[PET-OMat-S (machine-learned potential)] Y₃AgO (yttrium silver oxide) (P4/mbm, no. 127): lowest optical phonon frequency at Γ (imaginary shown as negative) = 47.11 cm^-1
[MACE-MPA-0 (machine-learned potential)] Ba3Zn2Pb2Ge2 (Cm): lowest optical phonon frequency at Γ (imaginary shown as negative) = 30.02 cm^-1
[PET-OMat-S (machine-learned potential)] Ir2Ge3 (C2/c): lowest optical phonon frequency at Γ (imaginary shown as negative) = 79.87 cm^-1
[PET-OMat-S (machine-learned potential)] intermetallic La₄Ag₂InGa (R3̄m, no. 166): lowest optical phonon frequency at Γ (imaginary shown as negative) = 34.02 cm^-1
[PET-OMat-S (machine-learned potential)] KTlBiH (P3m1): lowest optical phonon frequency at Γ (imaginary shown as negative) = 65.29 cm^-1
[PET-MAD-S 1.6 (machine-learned potential)] In₂Ga₂Al₃As₇ (indium gallium aluminum arsenide) (R3m, no. 160): lowest optical phonon frequency at Γ (imaginary shown as negative) = 31.75 cm^-1
[PET-OMAD-S (machine-learned potential)] Ga₈N₃Sb₅ (P3m1, no. 156): lowest optical phonon frequency at Γ (imaginary shown as negative) = 19.81 cm^-1
[PET-MAD-S 1.6 (machine-learned potential)] intermetallic MgAu₅Zn₂ (I4/mmm, no. 139): lowest optical phonon frequency at Γ (imaginary shown as negative) = 53.47 cm^-1